DFT results

| Formula | Case | Functional | Remark | Defect transition level (+3/+2) above E<sub>V</sub> of In<sub>0.5</sub>Ga<sub>0.5</sub>As [eV] | Defect transition level (0/-1) above E<sub>V</sub> of In<sub>0.5</sub>Ga<sub>0.5</sub>As [eV] |
|---|---|---|---|---|---|
| near-interface V_Ga at the Al<sub>2</sub>O<sub>3</sub>/In<sub>0.5</sub>Ga<sub>0.5</sub>As(001) interface, As-terminated | depth 5.4 Å in the In<sub>0.5</sub>Ga<sub>0.5</sub>As, upper As-terminated (001) face against Al<sub>2</sub>O<sub>3</sub>, interface 1 | HISS | one site in one model; a metastable level in HSE06; the defect moves or rebonds away from this site; the same calculation in HSE06 missed its lab check | 0.30 | 0.54 |